{"formula": "GaCdCuS3", "sg": "#20", "case": "carriers: holes, per-atom: 0.05", "xc": "DFT-PBEsol", "superconducting transition temperature at a doping of 0.05 holes per atom [K]": 0.0, "superconducting Tc from an anisotropic calculation at a hole concentration of 0.05 per atom [K]": 0.0, "EPC constant λ for p-type doping of 0.05 holes/atom": 0.15, "Allen–Dynes logarithmic average frequency (0.05 holes/atom) [meV]": 13.8}